Computed values

| Formula | Symmetry | Method | Result |
|---|---|---|---|
| Ag4 Ge1 P10 | R3m | r²SCAN | root-mean-square displacement of silver along the c axis at 298 K 0.115 Å; Ag RMS displacement ⊥ c at 298 K 0.110 Å; root-mean-square displacement of germanium along the c axis at 298 K 0.103 Å; Ge RMS displacement ⊥ c at 298 K 0.102 Å; root-mean-square displacement of phosphorus along the c axis at 298 K 0.093 Å; P RMS displacement ⊥ c at 298 K 0.090 Å |
| K2PbO3 | Cmc21 | r²SCAN | √⟨u_a²⟩ of O at 298 K 0.128 Å; rms displacement of O along the b axis at 298 K 0.147 Å; root-mean-square displacement of oxygen along the c axis at 298 K 0.119 Å |
| TiMoTe3F | P3m1 | r2SCAN+rVV10 | root-mean-square displacement of titanium along the c axis at 298 K 0.102 Å; Ti RMS displacement ⊥ c at 298 K 0.104 Å; root-mean-square displacement of molybdenum along the c axis at 298 K 0.069 Å; Mo RMS displacement ⊥ c at 298 K 0.078 Å; root-mean-square displacement of tellurium along the c axis at 298 K 0.085 Å; Te RMS displacement ⊥ c at 298 K 0.088 Å |
| Mn2HfTe4 | C2/m | r2SCAN+rVV10 | √⟨u_a²⟩ of Mn at 298 K 0.128 Å; rms displacement of Mn along the b axis at 298 K 0.131 Å; root-mean-square displacement of manganese along the c axis at 298 K 0.128 Å; √⟨u_a²⟩ of Hf at 298 K 0.090 Å; rms displacement of Hf along the b axis at 298 K 0.093 Å; root-mean-square displacement of hafnium along the c axis at 298 K 0.095 Å |